formula & case & theory & remark & IR band intensity per simulation cell (sum over both field directions parallel to the surface) [km/mol] \\
\hline
amorphous SiO2 with 4.1 OH per nm² & band of the rock of CH3 bonded to C (mixed with the rock of CH3 bonded to N; the higher in wavenumber of 2 such; one mode per cell) at the reacting site before the step O-H* + (O)2Hf(NEtMe)2* → (O)3Hf(NEtMe)* + HNEtMe (earlier: Hf(NEtMe)4 binds at O-H and loses NEtMe as HNEtMe, then the grafted group loses NEtMe as HNEtMe to another O-H), 1.5 nm² cell & DFT (PBEsol) & not checked against measurements; one small patch, and a learned potential made the glass; rough, from few k-points & 9.3 \\